Calculations on the (001) facet of Ag8 Cu1 (P$\bar{1}$) (film 12.2 angstroms in thickness) with DFT-r2SCAN yield an average distance from each atom to its closest neighbor of 2.764 Å, a separation of the film's two opposite outermost atomic planes of 11.18 Å and a shortest nearest-neighbor distance of 2.671 Å.
With DFT-HSE06, we obtain for the (110) facet of Pb3 Se2 Te1 (P2/m) (film 7.6 angstroms in thickness) an average distance from each atom to its closest neighbor of 2.869 Å, a separation of the film's two opposite outermost atomic planes of 7.154 Å and a shortest nearest-neighbor distance of 2.783 Å.
With DFT-r2SCAN, we obtain for the (010) facet of Mo1 Ta1 (C2/m) (film 6.8 angstroms in thickness) an average distance from each atom to its closest neighbor of 2.701 Å, a separation of the film's two opposite outermost atomic planes of 4.501 Å and a shortest nearest-neighbor distance of 2.653 Å.
Calculations on the (110) facet of Al1 Fe2 W1 (P4/mmm) (film 16.1 angstroms in thickness) with DFT-r2SCAN yield an average distance from each atom to its closest neighbor of 2.457 Å, a separation of the film's two opposite outermost atomic planes of 14.52 Å and a shortest nearest-neighbor distance of 2.361 Å.
With DFT-PBEsol, we obtain for the (100) facet of Fe3 Ni2 Pt1 (Cmmm) (film 3.6 angstroms in thickness) an average distance from each atom to its closest neighbor of 2.410 Å, a separation of the film's two opposite outermost atomic planes of 2.135 Å and a shortest nearest-neighbor distance of 2.364 Å.
Calculations on the (010) facet of Cd1 Cl2 O1 Pb1 (P2$_{1}$/c) (film 12.0 angstroms in thickness) with DFT-HSE06 yield an average distance from each atom to its closest neighbor of 2.349 Å, a separation of the film's two opposite outermost atomic planes of 12.04 Å and a shortest nearest-neighbor distance of 2.209 Å.
Calculations on the (10$\bar{1}$0) facet of Al2 C1 Ga1 (P6$_{3}$/mmc) (film 13.2 angstroms in thickness) with DFT-r2SCAN yield an average distance from each atom to its closest neighbor of 2.170 Å, a separation of the film's two opposite outermost atomic planes of 11.67 Å and a shortest nearest-neighbor distance of 1.977 Å.
With DFT-r2SCAN, we obtain for the (110) facet of Au3 Y4 Zn1 (P4/mmm) (film 10.1 angstroms in thickness) an average distance from each atom to its closest neighbor of 2.964 Å, a separation of the film's two opposite outermost atomic planes of 7.667 Å and a shortest nearest-neighbor distance of 2.930 Å.
Calculations on the (110) facet of Ge1 Pd5 Ru1 Si2 (Amm2) (film 3.5 angstroms in thickness) with DFT-r2SCAN yield an average distance from each atom to its closest neighbor of 2.356 Å, a separation of the film's two opposite outermost atomic planes of 2.693 Å and a shortest nearest-neighbor distance of 2.254 Å.
With DFT-HSE06, we obtain for the (001) facet of N3 Sr2 Ta1 (C2/c) (film 12.5 angstroms in thickness) an average distance from each atom to its closest neighbor of 2.123 Å, a separation of the film's two opposite outermost atomic planes of 11.28 Å and a shortest nearest-neighbor distance of 1.863 Å.
With DFT-r2SCAN, we obtain for the (001) surface of Nb2W8Mo (C2/m) (13.7 Å film) an average distance from each atom to its closest neighbor of 2.689 Å, a separation of the film's two opposite outermost atomic planes of 12.65 Å and a shortest nearest-neighbor distance of 2.573 Å.
Calculations on a (11-20) film of CoCuSn4 (about 9 Å thick ({110} on the underlying cubic axes), with Al for the outermost Sn) with DFT-PBEsol yield an average distance from each atom to its closest neighbor of 2.496 Å, a separation of the outermost nuclei along the surface normal of 6.418 Å and a minimum distance d$_{min}$ from a substitution site to any atom in the rest of the slab of 2.423 Å.
Calculations on the (110) surface of YSc2Ni3 (P4/mmm) (6.8 Å film) with DFT-r2SCAN yield an average distance from each atom to its closest neighbor of 2.638 Å, a separation of the film's two opposite outermost atomic planes of 4.993 Å and a shortest nearest-neighbor distance of 2.515 Å.
With DFT-r2SCAN, we obtain for the (10$\bar{1}$0) facet of Ca2 Pd1 (P$\bar{6}$2m) (film 20.5 angstroms in thickness) an average distance from each atom to its closest neighbor of 2.982 Å, a separation of the film's two opposite outermost atomic planes of 19.46 Å and a shortest nearest-neighbor distance of 2.758 Å.
Calculations on a (100) slab of Ag1 Mg1 Sr1 (ca. 8 Å thick, in the ordered crystal's own setting, outermost Ag sites occupied by Pt) with DFT-PBEsol yield an average distance from each atom to its closest neighbor of 2.787 Å, a separation of the outermost nuclei along the surface normal of 7.100 Å and a minimum distance d$_{min}$ from a substitution site to any atom in the rest of the slab of 2.544 Å.
With DFT-r2SCAN, we obtain for the (10-11) surface of TiCo6Si6 (P6/mmm) (10.9 Å film) (remark: doubtful) an average distance from each atom to its closest neighbor of 2.312 Å, a separation of the film's two opposite outermost atomic planes of 9.718 Å and a shortest nearest-neighbor distance of 2.231 Å.
Calculations on the (100) surface of SrMnSi (P4/nmm) (5.9 Å film) with DFT-PBEsol yield an average distance from each atom to its closest neighbor of 2.571 Å, a separation of the film's two opposite outermost atomic planes of 4.796 Å and a shortest nearest-neighbor distance of 2.291 Å.
With DFT-HSE06, we obtain for the (10-10) surface of ScAgSe2 (P-3m1) (13.4 Å film) an average distance from each atom to its closest neighbor of 2.703 Å, a separation of the film's two opposite outermost atomic planes of 12.29 Å and a shortest nearest-neighbor distance of 2.605 Å.
Calculations on the (101) facet of In5 Ni1 Pd4 (P4/mmm) (film 12.6 angstroms in thickness) with DFT-r2SCAN yield an average distance from each atom to its closest neighbor of 2.711 Å, a separation of the film's two opposite outermost atomic planes of 11.72 Å and a shortest nearest-neighbor distance of 2.605 Å.
With DFT-r2SCAN, we obtain for the (100) facet of Nb1 Sn2 (I4/mmm) (film 7.3 angstroms in thickness) an average distance from each atom to its closest neighbor of 2.812 Å, a separation of the film's two opposite outermost atomic planes of 5.863 Å and a shortest nearest-neighbor distance of 2.709 Å.
Calculations on the (11$\bar{2}$0) facet of Sc1 Se1 (P6$_{3}$/mmc) (film 7.5 angstroms in thickness) with DFT-PBEsol yield an average distance from each atom to its closest neighbor of 2.637 Å, a separation of the film's two opposite outermost atomic planes of 5.944 Å and a shortest nearest-neighbor distance of 2.595 Å.
Calculations on the (10-10) surface of Sc3RuGa2Al3 (P-62m) (17.2 Å film) with DFT-r2SCAN yield an average distance from each atom to its closest neighbor of 2.634 Å, a separation of the film's two opposite outermost atomic planes of 15.96 Å and a shortest nearest-neighbor distance of 2.516 Å.
Calculations on the (11$\bar{2}$0) facet of Pd1 Se2 Sn1 (R$\bar{3}$m) (film 3.9 angstroms in thickness) with DFT-r2SCAN yield an average distance from each atom to its closest neighbor of 2.524 Å, a separation of the film's two opposite outermost atomic planes of 2.538 Å and a shortest nearest-neighbor distance of 2.479 Å.
With DFT-r2SCAN, we obtain for the (11-20) surface of VWTaC3 (P3m1) (7.6 Å film) an average distance from each atom to its closest neighbor of 2.026 Å, a separation of the film's two opposite outermost atomic planes of 6.338 Å and a shortest nearest-neighbor distance of 1.862 Å.
Calculations on the (001) facet of I3 Tl1 (Pnma) (film 9.6 angstroms in thickness) with DFT-HSE06 yield an average distance from each atom to its closest neighbor of 3.049 Å, a separation of the film's two opposite outermost atomic planes of 9.679 Å and a shortest nearest-neighbor distance of 2.783 Å.
Calculations on the (110) facet of Ag1 Bi1 Sr1 (F$\bar{4}$3m) (film 10.0 angstroms in thickness) with DFT-r2SCAN yield an average distance from each atom to its closest neighbor of 2.988 Å, a separation of the film's two opposite outermost atomic planes of 9.001 Å and a shortest nearest-neighbor distance of 2.757 Å.
With DFT-PBEsol, we obtain for a (010) film of NiYb (about 10 Å thick, with Ag for the outermost Ni) an average distance from each atom to its closest neighbor of 2.655 Å, a separation of the outermost nuclei along the surface normal of 8.323 Å and a minimum distance d$_{min}$ from a substitution site to any atom in the rest of the slab of 2.706 Å.
With DFT-HSE06, we obtain for the (100) facet of ordered Mg$_{0.5}$Cd$_{0.5}$S (Pna2$_{1}$) (film 3.5 angstroms in thickness) an average distance from each atom to its closest neighbor of 2.384 Å, a separation of the film's two opposite outermost atomic planes of 1.751 Å and a shortest nearest-neighbor distance of 2.355 Å.
With DFT-PBEsol, we obtain for a (100) slab of Cu5 Ni1 Pt4 (ca. 13 Å thick, in the ordered crystal's own setting, outermost Cu sites occupied by Co) an average distance from each atom to its closest neighbor of 2.511 Å, a separation of the outermost nuclei along the surface normal of 11.46 Å and a minimum distance d$_{min}$ from a substitution site to any atom in the rest of the slab of 2.449 Å.
With DFT-HSE06, we obtain for the (10$\bar{1}$0) facet of Cd5 Te6 Zn1 (P31m) (film 6.8 angstroms in thickness) an average distance from each atom to its closest neighbor of 2.739 Å, a separation of the film's two opposite outermost atomic planes of 4.989 Å and a shortest nearest-neighbor distance of 2.654 Å.
With DFT-r2SCAN, we obtain for the (010) facet of Ni4 Pt3 (Immm) (film 5.4 angstroms in thickness) an average distance from each atom to its closest neighbor of 2.522 Å, a separation of the film's two opposite outermost atomic planes of 3.523 Å and a shortest nearest-neighbor distance of 2.459 Å.
Calculations on the (010) facet of Br1 Mg1 Sb1 Se2 (C2/m) (film 7.9 angstroms in thickness) with DFT-HSE06 yield an average distance from each atom to its closest neighbor of 2.559 Å, a separation of the film's two opposite outermost atomic planes of 6.620 Å and a shortest nearest-neighbor distance of 2.448 Å.